[r2SCAN meta-GGA] cubic Cu2 N1 Ni6 (space group No. 225): unscreened Drude plasma energy = 3.37 eV, −ε′/ε″ (633 nm) = 0.17, total solar absorptance of an opaque surface = 40 %, luminous transmittance of a 10 nm thick film = 27 %, mean imaginary dielectric constant ε₂ due to interband transitions at wavelengths of 800 to 2500 nm = 45
[r2SCAN meta-GGA] monoclinic Ag1 Be2 F6 K1 (space group No. 15): VB1–VB2 splitting = 0.00 eV
[r2SCAN+U] monoclinic Mn1 O12 P3 Ti1 Zn1 (space group No. 9): conduction-band effective mass 3° off the bc-plane normal = 0.94 m₀, electron effective mass along the b axis = 7.1 m₀, electron effective mass along a direction 3° from [001] = 9.3 m₀
[r2SCAN meta-GGA] orthorhombic Cr1 Mn1 N4 Sr2 (space group No. 59) (remark: elastically unstable): volumetric mass density = 4.78 g cm⁻³
[r2SCAN meta-GGA] orthorhombic Au5 Mg2 Zn1 (space group No. 55): CIELAB lightness L* = 90, CIELAB red-green coordinate a* = 0.00, b* coordinate in CIELAB colour space = 2, C* = 2
[r2SCAN meta-GGA] orthorhombic Fe3 Ir4 Ru1 (space group No. 51): ⟨V_Bader⟩(Fe) = 9.5 Å³, ⟨V_Bader⟩(Ru) = 13.2 Å³, ⟨V_Bader⟩(Ir) = 16.4 Å³
[r2SCAN+rVV10] monoclinic Ge1 O1 Rb2 Se2 (space group No. 12): Ge–O nearest-neighbor distance = 1.85 Å, Ge–Se nearest-neighbor distance = 2.28 Å, Rb–O nearest-neighbor distance = 3.29 Å, Rb–Se nearest-neighbor distance = 3.35 Å
[r2SCAN+rVV10] hexagonal As1 Ba1 Ca1 H1 (space group No. 186): 1s orbital population per H atom (occupied states) = 1.6, band center ε_1s − E_VBM of occupied H states = -2.35 eV
[r2SCAN meta-GGA] rhombohedral K2 O12 Ta3 W1 (space group No. 166): ⟨V_Bader⟩(K) = 24.7 Å³, ⟨V_Bader⟩(Ta) = 8.9 Å³, ⟨V_Bader⟩(W) = 8.5 Å³, ⟨V_Bader⟩(O) = 16.0 Å³
[r2SCAN+rVV10] monoclinic Br4 Cs1 Li1 Sr1 (space group No. 11): electron DOS mass m_de = 0.37 m₀, effective density of states in the conduction band at 300 K = 5.7e+18 per cm³, energy separation to the next conduction band = 0.92 eV, effective mass of a hole (m*_h) = 1.4 m₀, valence-band density-of-states effective mass = 2.9 m₀, hole effective density of states (Nv) at 300 K = 1.2e+20 per cm³
[r2SCAN meta-GGA] TiCu2Au3 (space group P4/mmm): spectral reflectance R(λ) at 450 nm = 55 %, spectral reflectance R(λ) at 550 nm = 56 %, spectral reflectance R(λ) at 633 nm = 60 %, spectral reflectance R(λ) at 650 nm = 62 %
[r2SCAN+U] Mn3(SeO3)3·H2O (space group P-1): m_e* = 13.00 m₀
[r2SCAN meta-GGA] tetragonal Ba1 Ga2 Sn2 (space group No. 139): imaginary dielectric function ε_2 (interband only) at 3 eV = 19, imaginary dielectric function ε_2 (interband only) at 5 eV = 4.7
[r2SCAN meta-GGA] tetragonal Ca2 Ga1 In8 (space group No. 123): 4p orbital population per Ga atom (occupied states) = 2.2, band center ε_4p − E_F of occupied Ga states = -4.09 eV
[r2SCAN+U+rVV10 shifted to the HSE06 gap] hexagonal Cl9 Cs3 Ti2 (space group No. 194): n(0) = 1.78, high-frequency dielectric constant = 3.18, index of refraction n for 589 nm light = 1.82, birefringence in the long-wavelength limit = 0.019, Δn(589 nm) = 0.024, photon energy hν at the 1 per micron onset of direct absorption = 2.73 eV
[r2SCAN meta-GGA] orthorhombic Nb4 Zn1 (space group No. 69): maximum ρλ over the transport axes = 13.2 ×10⁻¹⁶ Ω m²